DFT results

With HSE06, we obtain for a neutral Se monovacancy (V_Se) in ordered HgS0.5Se0.5 in P3m1, #156 (-3% biaxial strain in the (0001) plane, 36-atom supercell) a calculated widest band gap in the vicinity of the Fermi level of 1.018 eV and a calculated occupied-unoccupied gap of 1.018 eV.
With LDA, we obtain for MgCr2Se4 in Fd-3m, #227 (remark: doubtful: it includes the strain energy of another functional's geometry) a formation enthalpy of -0.65 eV per atom.
Calculations on Nb2W in Fmmm, #69 with PET-MAD-S 1.6 (machine-learned potential) yield a formation enthalpy of -0.04 eV per atom.
With PBEsol, we obtain for the (001) face of rock salt TiN (slab thickness = 6.4 Å) an electron work function of 3.02 eV. When TiN (Fm-3m) is measured, the work function is 3.75 eV.